Calculated properties

Calculations on [AsO2(HO2)2(OH)]²⁻ in aqueous solution (trigonal bipyramidal, singlet, ligand bound by 2 O, protonated at O ×2; ligand, in any protonation state: peroxide) with B3LYP-D4/C-PCM with no outer waters yield a harmonic frequency of the highest-energy normal mode of 3752 cm-1.

Calculations on the [Ni(C5HF6O2)(H2O)4]⁺ cation in water (octahedral, triplet, ligand bound by 2 carbonyl O; ligand, in any protonation state: hexafluoroacetylacetonate) with B3LYP-D4/C-PCM with no outer waters yield a harmonic frequency of the highest-energy normal mode of 3822 cm-1.

Calculations on aqueous [Pb(HO2)3]⁻ (distorted trigonal pyramidal, singlet, ligand bound by 3 O, protonated at O ×3; ligand, in any protonation state: peroxide) with B3LYP-D4/C-PCM with no outer waters yield a harmonic frequency of the highest-energy normal mode of 3077 cm-1.

With B3LYP-D4/C-PCM with no outer waters, we obtain for [BOF(OH)2]²⁻ in aqueous solution (singlet tetrahedral complex) a harmonic frequency of the highest-energy normal mode of 3836 cm-1.

With B3LYP-D4/C-PCM with no outer waters, we obtain for aqueous [Mn(OH)2(H2O)4]⁺ (octahedral, quintet) a harmonic frequency of the highest-energy normal mode of 3822 cm-1.

Calculations on the [Mg(OH)(H2O)5]⁺ cation in water (octahedrally coordinated, singlet spin state) with B3LYP-D4/C-PCM with no outer waters yield a harmonic frequency of the highest-energy normal mode of 3842 cm-1.

Calculations on [VOF3(HF)(H2O)](aq) (distorted octahedron, spin multiplicity 1) with B3LYP-D4/C-PCM with no outer waters yield a harmonic frequency of the highest-energy normal mode of 3883 cm-1.

Calculations on [MoO3F2(H2O)]²⁻ in aqueous solution (distorted octahedron, spin multiplicity 1) with B3LYP-D4/C-PCM with no outer waters yield a harmonic frequency of the highest-energy normal mode of 3825 cm-1.